When hexagonal intermetallic NbNiZn (space group No. 189) is calculated with DFT-r2SCAN, the ε_1 at 633 nm is 2.7 and the imaginary dielectric function ε_2(633 nm) is 28.